[DFT-HSE06] α-quartz SiO2, complex of Ge replacing Si and B replacing Si, charge 0, spin 1/2, about C1 symmetry, nucleus: Si with 4 O at 1.61 Å, 4.26 Å from the atom with the most spin (remark: the isotropic part lacks core polarization): isotropic hyperfine constant a(²⁹Si) = -0.31 MHz, ²⁹Si anisotropic hyperfine parameter b (with A∥ = a + 2b) = -0.27 MHz
[DFT-HSE06] diamond cubic Si (space group Fd-3m), interstitial Al, charge +2, spin 1/2, about Td symmetry, nucleus: Si with 4 Si at 2.35 to 2.36 Å, 9.73 Å from the atom with the most spin, mean of 12 alike (remark: the isotropic part lacks core polarization): isotropic hyperfine constant a(²⁹Si) = -2.40 MHz, ²⁹Si anisotropic hyperfine parameter b (with A∥ = a + 2b) = -0.27 MHz
[r2SCAN on HSE06 geometries] 4H-SiC, Ti replacing Si, 4H polytype, charge -1, spin 1/2, on the quasi-cubic site of Si, about C1 symmetry, nucleus: Si with 4 C at 1.84 to 1.90 Å, 3.18 Å from the atom with the most spin, the higher in isotropic coupling's size of 2 such (remark: not fully relaxed; sensitive to the k-mesh; rough, as it's sensitive to the k-mesh; the isotropic part lacks core polarization): isotropic hyperfine constant a(²⁹Si) = -44.2 MHz, ²⁹Si anisotropic hyperfine parameter b (with A∥ = a + 2b) = -1.71 MHz
[DD-PBE0 on HSE06 geometries] β-Si3N4, complex of C replacing Si and C replacing N, charge 0, spin 1/2, on the N site with 3 Si at a mean 1.73 Å, about Cs symmetry, nucleus: Si with 3 N at 1.72 to 1.75 Å and 1 C at 1.86 Å, 1.86 Å from the atom with the most spin (remark: the isotropic part lacks core polarization): isotropic hyperfine constant a(²⁹Si) = 41.1 MHz, ²⁹Si anisotropic hyperfine parameter b (with A∥ = a + 2b) = -1.70 MHz